Calculated properties

LaNiGe3(100) in I4mm, #107, 8.7 Å thick layer by HISS (remark: doubtful: it includes the strain energy of another functional's geometry) -> surface energy 0.88 J/m²
CaMgP2Se6 in R3 by HSE06+D3 -> theoretical Eg^dir 3.166 eV
CsK2OsO4 in I-4m2 by MACE-MPA-0 (machine-learned potential) -> stiffness matrix element C44 13.15 GPa, polycrystalline Poisson's ratio ν (Hill average) 0.365, aggregate compressional wave velocity VP 3.029 km s⁻¹, transverse elastic wave velocity in the polycrystal 1.396 km s⁻¹, θD from elastic constants 170.4 K
Mg3Au2In(110) in Pmc2_1, #26, 7.9 Å thick layer by TM (remark: doubtful) -> mean density of states in a window of roughly ±0.2 eV centred on EF 0.371 states/eV per atom
ordered PtS0.75Se1.25 in Pm, #6, 2D sheet, 2 layers thick by HSE12s -> theoretical Eg^dir 1.496 eV
EuCoGe3 in I4mm, #107, Al incorporated on the Ge sublattice (Al_Ge) (6-fold site), 1/15 substitution by HSE -> mean density of states in a window of roughly ±0.4 eV centred on EF 0.372 states/eV per atom, degree of spin polarisation around EF 19.35 %, M_tot per cell 33.71 μB, maximum site-projected spin moment 6.881 μB
Sc3Se2S2 in C2/m, (110) surface, 7.0 Å film by GGA-PBEsol -> mean density of states in a window of roughly ±0.2 eV centred on EF 0.331 states/eV per atom
Ca2BiSbSe4F2 in Imma, #74 by r²SCAN+D3(BJ) -> cell volume per atom 22.9 Å³/atom
Ga2Al2N3As in Cm, neutral Ga vacancy (site 4 of 4), 32-atom cell by r²SCAN (remark: doubtful: the result may have an error that comes from the set-up or the analysis) -> average displacement of first-nearest-neighbor atoms away from the defect site 0.406 Å
MgCu2SiSe4 in Pmn2_1, #31, In incorporated on the Si sublattice (In_Si), 1/4 substitution by HSE -> substitutional energy 0.71 eV
Pt7Ag5 in P2/m, #10, Au incorporated on the Ag sublattice (Au_Ag) (next to 5 Ag and 7 Pt), 1/10 substitution by HSE -> substitutional energy -0.06 eV
Ga5Al2P5As2 in Cm, #8, neutral Ga vacancy (V_Ga) (site 5 of 5), relative to the pure elements, supercell of 28 atoms by MACE-MPA-0+D3(BJ) (machine-learned potential) -> formation energy E_f 3.34 eV
B19 TiAu by HSE -> net magnetization 0.66 Bohr magnetons per atom
K5AuI4(001) in I4/mmm, #139, 17.3 Å thick layer by HSE -> nearest-neighbor distance averaged over all atoms 3.513 Å, distance between the top and bottom atomic planes of the slab 14.21 Å, smallest interatomic separation 3.496 Å
CrMn2Ni5 in I4/mmm, #139 by PBEsol+DMFT -> largest paramagnetic-state d-shell local moment at long times 2.863 μB, largest instantaneous d-electron local moment 3.210 μB
Co4PdNi in P-6m2, #187 by GGA-PBEsol -> net magnetization 1.28 Bohr magnetons per atom